We ran PBEsol on tetragonal SrAl$_{2}$TiO$_{6}$ (strontium aluminum titanium oxide) (space group P4/mmm, no. 123) and found that its average electron effective mass is 0.87 m_e. When Zr2TiO6 (space group P-3m1) is calculated with r²SCAN, the average electron effective mass is 2.04 m_e. We ran PBEsol on baddeleyite titanium(IV) oxide and found that its average electron effective mass is 1.80 m_e. Experimentally, TiO2 (anatase, I41/amd) has an electron mass of 1 m_e (approximate). We ran LDA on hexagonal ordered InGa$_{0.5}$Al$_{0.5}$O$_{3}$ (space group P$\bar{6}$m2, no. 187) (uniaxial strain ∥ [0001]: +1.6%, transverse dimensions constant) and found that its average electron effective mass is 0.21 m_e.